amorphous InGaZnO4, O atom (bonded to 2 In, 1 Ga and 1 Zn; 3.26 Å from the defect) at an O vacancy holding one H (charge +1; as H on metal; the missing O was bonded to 3 In and 1 Ga; nearest metals In at 1.9 Å, In at 2.1 Å, Ga at 2.4 Å, In at 2.4 Å and Ga at 3.3 Å) | r²SCAN (remark: not checked against measurements; a learned potential made the glass; includes a lasting rearrangement of the glass; without the cell's charged background, about 0.2 eV higher per unit of positive charge; with the core hole its sign may differ) | O 1s binding energy shift in the initial-state approximation, relative to the O mean in the pristine film: 0.44 eV | change in the atom's initial-state O 1s binding energy on introducing the defect: 0.39 eV